Simulation summary

Task: estimate the r²SCAN-L result for ordered Mg0.5Zn0.5ZrPt2 [R3m] (R3m configuration, 25% heteroatomic pairs) (remark: doubtful: it includes the strain energy of another functional's geometry).
Answer: energy relative to the R-3m order with 100% unlike pairs 61.05 meV/atom

Q: What does BEEF-vdW give for Al4 Co2 Pt1 [R-3m] (R-3m configuration, 50% heteroatomic pairs) (remark: doubtful: it includes the strain energy of another functional's geometry)?
A: The energy relative to the R-3m order with 100% unlike pairs is -46.10 meV/atom.

Q: What does DFT (PBEsol) give for Al4 Cu2 Fe1 [R-3m] (R-3m configuration, 50% heteroatomic pairs)?
A: The energy relative to the R-3m order with 100% unlike pairs is 61.86 meV/atom.

Q: What does r²SCAN+rVV10 give for Co4 Fe1 Ga2 Mn1 [R3m] (R3m configuration, 50% heteroatomic pairs) (remark: doubtful: it includes the strain energy of another functional's geometry)?
A: The energy relative to the R-3m order with 100% unlike pairs is 46.28 meV/atom.